CCHCHCHCHC* → CCHCHCHCC* + H* on Ir(111) already carrying 3.9 × 10¹⁴ N adatoms/cm², 1.03 nm² cell; harmonic transition-state theory on RPBE//rev-vdW-DF2; log10 of the reverse rate coefficient in s⁻¹ per surface site at 300 °C, for unit coverages of the reacting species: 3.2
reaction MoCp(NO)* → Mo(Cp)* + NO* on Mo(110); harmonic transition-state theory on r²SCAN+rVV10//rev-vdW-DF2 (remark: the same calculation in rev-vdW-DF2 missed its lab check on barriers; an adsorbate's ring lies on the surface, and has nearly left its metal; only an estimate, as no saddle converged); log10 of the reverse rate coefficient in s⁻¹ per surface site at 300 °C, for unit coverages of the reacting species: 5.2
reaction Ru(cod)(CO)3* → Ru(CO)3* + cod* on Ru(0001), cod: 1,5-cyclooctadiene; harmonic transition-state theory on r²SCAN+rVV10//rev-vdW-DF2 (remark: the same calculation in rev-vdW-DF2 missed its lab check on barriers; a ligand is bound by another atom than usual); log10 of the reverse rate coefficient in s⁻¹ per surface site at 300 °C, for unit coverages of the reacting species: -10.1
the reaction HCN* → CN* + H* on Si-terminated Mo3Si(110) precovered with 17.7 Si per nm², 1.35 nm² cell; harmonic transition-state theory on RPBE//rev-vdW-DF2 (remark: the surface itself rearranges; the layer rearranges into a lower form than its reference; the search may have missed a lower arrangement of the layer; the saddle is mainly another motion than the bond's breaking); log10 of the reverse rate coefficient in s⁻¹ per surface site at 300 °C, for unit coverages of the reacting species: 9.9
reaction Al(Me-amd)Cl2* → AlCl2* + Me-amd* on Al/Cu-terminated θ-CuAl2(101), Me-amd: N,N'-dimethylacetamidinate; harmonic transition-state theory on optB88-vdW//rev-vdW-DF2 (remark: the same calculation in rev-vdW-DF2 missed its lab check on barriers; a lower minimum than the products' lies just after the saddle); log10 of the reverse rate coefficient in s⁻¹ per surface site at 300 °C, for unit coverages of the reacting species: 13.1
elementary step Si3H8* → SiH3SiHSiH3* + H* on CoSi2(111) (Si termination) with N,N'-diisopropylacetamidinate pre-adsorbed at 1.3 per nm², 1.49 nm² cell, iPr-amd: N,N'-diisopropylacetamidinate; harmonic transition-state theory on RPBE//rev-vdW-DF2 (remark: an adsorbed state may be short-lived); log10 of the reverse rate coefficient in s⁻¹ per surface site at 300 °C, for unit coverages of the reacting species: -0.4
SiH2I2* → SiH2I* + I* on NiSi2(111), Si-terminated, 5.2 CH2CHCH2 nm⁻² precoverage, 1.15 nm² cell; harmonic transition-state theory on RPBE//rev-vdW-DF2 (remark: the surface itself rearranges; the layer has a lower arrangement that the search missed; the barrier may be too high, as the path starts above the reactants' lowest state; the layer rearranges into a higher form than its reference, and a lower one may exist; the search may have missed a lower arrangement of the layer; only an estimate, as no saddle converged); log10 of the reverse rate coefficient in s⁻¹ per surface site at 300 °C, for unit coverages of the reacting species: -1.6